Calculated properties

Task: estimate the PBE+D3(BJ) result for SrMgSi (space group P-6m2).
Answer: mean atomic volume 26.8 A^3/atom